Crystal  Space group  System  Theory  Density of electronic states g(E) within roughly 0.4 eV on either side of the Fermi level [states/eV per atom]
RhCo2Al4  R-3m, rhombohedral  neutral vacant cobalt site, 28-atom cell  optB88-vdW  0.490
TiPtCuAl  F-43m  -  rev-vdW-DF2  0.432
V2GaC MAX phase  -  molybdenum incorporated on the vanadium sublattice, 1 in 16  HSEsol  0.388
LaYP2  R-3m, rhombohedral  -  DFT-HSE06  0.059